Computed values

Beryllium on the indium sublattice at the In-core 30° Shockley partial dislocation in InP [F4̄3m] (Burgers vector 1/6⟨112⟩, line along ⟨110⟩, glide plane (111), core structure: glide set, with its core atoms paired along the line, one defect per 16.7 Å of line) was studied in r2SCAN, where its distance between beryllium and its closest atom in the bulk, charge -1 equals 2.26 Å and its net charge on the beryllium atom from Löwdin population analysis, for the bulk defect with total charge -1 equals 1.37 e.
Within r2SCAN, an added Be atom in a-SiCN:H (H content 39 at.%) (charge 0, mean over cells' lowest sites) (remark: this method missed its lab check; the glass is a bond-switching model) is found to have a nearest-neighbor distance of Be of 1.42 Å.
Within r2SCAN, Be interstitial in a-Al₂O₃ (charge 0, mean over cells' lowest sites) (remark: this method missed its lab check; a learned potential made the glass) is found to have a nearest-neighbor distance of Be of 1.57 Å.
Be_Ga at the As core of the 30° Shockley partial dislocation in GaAs [F4̄3m] (Burgers vector 1/6⟨112⟩, line along ⟨110⟩, glide plane (111), core structure: glide set, with its core atoms paired along the line, one defect per 16.0 Å of line) was studied in r2SCAN, where its nearest-neighbor distance of Be at the dislocation core, charge state -1 equals 2.24 Å, its Löwdin Q(Be), core site, charge state -1 equals 1.37 e, its distance from the dislocation core center to the most stable site, q = -1 equals 2.0 Å and its excess Voronoi volume, in the undecorated dislocation core, of the lowest-energy site for defect charge -1 equals -0.6 %.
Within r2SCAN, Be on Zr's site at the I2 stacking fault on (0001) in Zr [P63/mmc] is found to have a shortest interatomic distance from Be at the site adjacent to the fault plane (closest site) of 3.076 Å, a dNN(Be) far from the fault of 3.066 Å and a relaxation volume far from the fault of -14.2 Å3.